Within r2SCAN+rVV10, LiAgF2 [P4/mmm] (remark: doubtful: it includes the strain energy of another functional's geometry) is found to have an energy of mixing from AgF and LiF in the Pm-3m structure of 160.2 meV/atom.